[PBEsol] Mg₄Sn₃ (Immm): formation energy = -0.2 eV/atom
[PBEsol] BiIn₃S₆ (P2₁/m), (0 1 0) face, film thickness 3.9 Å: electron affinity = 4.3 eV
[HSE06] mu-phase Ni₆Ta₇: density of states within about 0.4 eV of the Fermi level = 0.624 states/eV per atom
[r²SCAN] AuGa₄Pd₃Sr₂ (P4̄m2), Zn on the Ga site (Zn(Ga)) (site 1 of 3), substitution level 1/16: density of states within about 0.4 eV of the Fermi level = 0.470 states/eV per atom
[PBEsol] MnBeTe2 (Cm) (remark: not the ground state): formation energy = -0.1 eV/atom
[r²SCAN] Au₆Mn₂Pd₃ (C2/m), (0 0 1) face, film thickness 9.8 Å: surface energy = 1.4 J/m2
[r²SCAN] Cd₂HfO₆Ti (R3): onset of strong absorption (10 per μm) = 3.959 eV, reflectance at 589 nm = 14.91 %, refractive index at 589 nm = 2.258, extinction coefficient at 589 nm = 0.000, refractive index at 193 nm = 2.430, extinction coefficient at 193 nm = 0.994
[r²SCAN] In2Ga2BAs5 (Cm), neutral In interstitial, 50-atom cell: largest shift of a host atom = 1.429 Å
[PBEsol] Mg3CdO4 (Cmmm), S substituting for O (next to 1 Cd and 5 Mg), 1 in 16: substitution energy = 3.7 eV
[LDA] Nb₂S₈SnTi (Cm): density of states within about 0.4 eV of the Fermi level = 0.390 states/eV per atom
[EAM (force field)] Al₅Ti (Cmmm), (1 0 0) face, film thickness 7.9 Å: surface energy = 0.9 J/m2
[PET-OMat-S (machine-learned potential)] Bi₂Ca₆Pd (P6̄2m), (101̄0) face, film thickness 14.5 Å: surface energy = 0.4 J/m2
[mTASK] BeO (P42/mnm), As substituting for O, 1 in 16: net spin moment of the cell = 0.991 μB, largest spin moment on one atom = 0.418 μB
[r²SCAN+D3(BJ)-ATM] F₆LiV (C2/m), neutral F vacancy (Vac(F)) (site 1 of 2), 32 atoms per supercell: net spin moment of the cell = 1 μB, largest spin moment on one atom = 0.587 μB
[r²SCAN] Ti5Ge3 (P63/mcm), V substituting for Ti (8-fold site), 1 in 20: substitution energy = 0.3 eV
[HISS] Bi₂F₈Ni, Pb on the Bi site (Pb(Bi)) in a sheet, substitution level 1/6 (remark: not the ground state): ionization energy = 8.7 eV